Calculated properties

At the WC level, a (100) film of Ta4Mo (about 11 Å thick ({210} on the underlying cubic axes), with Nb for the outermost Ta) shows an electronic density of states near the Fermi level (within about 0.2 eV) of 1.042 states/eV per atom.

According to HSE, a (100)-cut slab of Sr6MgAg (~9 Å thick ({110} of the parent tetragonal lattice)) has an electronic density of states near the Fermi level (within about 0.2 eV) of 0.945 states/eV per atom.

According to HSE12s, the (100) surface plane of Sc2CuGa2 [P4/mbm] (film thickness 12.9 Å) has an electronic density of states near the Fermi level (within about 0.2 eV) of 0.556 states/eV per atom.

At the HSE level, Ta3Mo [Immm] shows an electronic density of states near the Fermi level (within about 0.2 eV) of 0.741 states/eV per atom and an average band velocity magnitude at EF of 5.540 10⁵ m/s.

At the LDA level, the (11-20) surface plane of WMo2CrN4 [P-6m2] (film thickness 7.0 Å) shows an electronic density of states near the Fermi level (within about 0.2 eV) of 0.542 states/eV per atom.

At the GGA-PBEsol level, the (110) surface of Y4CN [Imma] (10.0 Å film) shows an electronic density of states near the Fermi level (within about 0.2 eV) of 0.898 states/eV per atom.

According to r2SCAN+rVV10, Ru3CoAl4 [I4/mmm] has an electronic density of states near the Fermi level (within about 0.2 eV) of 0.601 states/eV per atom.

At the r²SCAN level, the (001) surface plane of Nb2RhAu2 [Immm] (film thickness 14.3 Å) shows an electronic density of states near the Fermi level (within about 0.2 eV) of 0.899 states/eV per atom.

According to r2SCAN+SOC, YB6 [Pm-3m] has an electronic density of states near the Fermi level (within about 0.2 eV) of 0.120 states/eV per atom.

According to GGA-PBEsol, W4Mn [I4/m] has an electronic density of states near the Fermi level (within about 0.2 eV) of 0.829 states/eV per atom, a DOS spin polarization near EF of 39.55 %, a G_VRH of 125.2 GPa, a Hill Young's modulus EH of 328.5 GPa, an elastic stiffness coefficient c11 of 462.6 GPa and an elastic stiffness coefficient c12 of 208.6 GPa.

According to optB88-vdW, a (110)-cut slab of TaRh2Al (approximately 10 Å thick) has an electronic density of states near the Fermi level (within about 0.2 eV) of 0.672 states/eV per atom.

According to r²SCAN, the (001) surface plane of Zr3Zn2O [P4132] (film thickness 7.2 Å) has an electronic density of states near the Fermi level (within about 0.2 eV) of 0.708 states/eV per atom.

According to HSEsol, the (100) surface plane of CrRu2 [C2/m] (film thickness 9.3 Å) has an electronic density of states near the Fermi level (within about 0.2 eV) of 0.762 states/eV per atom.

According to GGA-PBEsol, the (101) surface plane of Nb4W5Mo [P4/mmm] (film thickness 12.5 Å) has an electronic density of states near the Fermi level (within about 0.2 eV) of 0.839 states/eV per atom.

At the r²SCAN level, the (100) surface plane of ZrTiSi [P4/nmm] (film thickness 3.8 Å) shows an electronic density of states near the Fermi level (within about 0.2 eV) of 1.464 states/eV per atom.

At the MS-PBEl level, the (100) surface plane of Ta2Si [Pnma] (film thickness 16.8 Å) shows an electronic density of states near the Fermi level (within about 0.2 eV) of 0.522 states/eV per atom.

At the r2SCAN+SOC level, SrRuSi3 [I4mm] shows an electronic density of states near the Fermi level (within about 0.2 eV) of 0.445 states/eV per atom.

According to vdW-DF2, a (100)-cut slab of Rh2InSn (approximately 9 Å thick, {110} in cubic notation, with gallium replacing the outermost indium) has an electronic density of states near the Fermi level (within about 0.2 eV) of 0.586 states/eV per atom.

At the GGA-PBEsol level, the (001) surface plane of Hf2NbC3 [I4/mmm] (film thickness 6.8 Å) shows an electronic density of states near the Fermi level (within about 0.2 eV) of 0.284 states/eV per atom.

According to rev-vdW-DF2, the (010) surface of CaMg5Sn6 [C2/m] (21.5 Å film) has an electronic density of states near the Fermi level (within about 0.2 eV) of 0.456 states/eV per atom.

At the r2SCAN+SOC level, the (010) surface plane of TaPt2Si3 [Pmc21] (film thickness 9.3 Å) shows an electronic density of states near the Fermi level (within about 0.2 eV) of 0.358 states/eV per atom.

According to HSE, the (10-10) surface plane of Hf6AgSb2 [P-62m] (film thickness 13.3 Å) has an electronic density of states near the Fermi level (within about 0.2 eV) of 0.617 states/eV per atom.

According to v2-sregTM, a (11-20)-cut slab of Pt2PdTe6 (thickness ≈ 10 Å, indexed as {10-10} in the underlying hexagonal cell) (remark: doubtful) has an electronic density of states near the Fermi level (within about 0.2 eV) of 0.340 states/eV per atom.

At the WC level, the (110) surface of Pt [I4/mmm] (7.1 Å film) shows an electronic density of states near the Fermi level (within about 0.2 eV) of 1.760 states/eV per atom.

At the GGA-PBEsol level, a (11-20)-cut slab of Ti2SnN (thickness: approx. 8 Å, indexing: ordered cell, substitution: Ge for outermost Sn) shows an electronic density of states near the Fermi level (within about 0.2 eV) of 0.630 states/eV per atom, a DOS spin polarization near EF of -2.31 % and a largest local spin magnetic moment μ_spin of 0.044 Bohr magnetons.

According to HISS, the (010) surface plane of La7Bi3N2 [Cmmm] (film thickness 12.7 Å) has an electronic density of states near the Fermi level (within about 0.2 eV) of 0.619 states/eV per atom.

At the r2SCAN+D3(BJ)-ATM+SOC level, the (100) surface plane of Sc5GeTe4 [I4/m] (film thickness 9.1 Å) shows an electronic density of states near the Fermi level (within about 0.2 eV) of 0.615 states/eV per atom.

At the BEEF-vdW level, the (11-20) surface of LaAu2ZnGa2 [P-3m1] (8.7 Å film) shows an electronic density of states near the Fermi level (within about 0.2 eV) of 0.681 states/eV per atom.

At the HISS level, a (100)-cut slab of Pt3Ni (~8 Å thick, outermost Ni replaced by Co) shows an electronic density of states near the Fermi level (within about 0.2 eV) of 0.337 states/eV per atom, a DOS spin polarization near EF of -23.04 % and a largest local spin magnetic moment μ_spin of 2.605 Bohr magnetons.

According to LDA, the (100) surface plane of CaNiSiGe2 [I4mm] (film thickness 8.4 Å) has an electronic density of states near the Fermi level (within about 0.2 eV) of 0.457 states/eV per atom.

At the r2SCAN+D3(BJ) level, ZrTiB4 [P6/mmm] shows an electronic density of states near the Fermi level (within about 0.2 eV) of 0.118 states/eV per atom.

At the HSE level, the (010) surface plane of Mn2Rh3Si [Cmmm] (film thickness 18.9 Å) shows an electronic density of states near the Fermi level (within about 0.2 eV) of 0.224 states/eV per atom, a DOS spin polarization near EF of 9.65 % and a largest local spin magnetic moment μ_spin of 4.411 Bohr magnetons.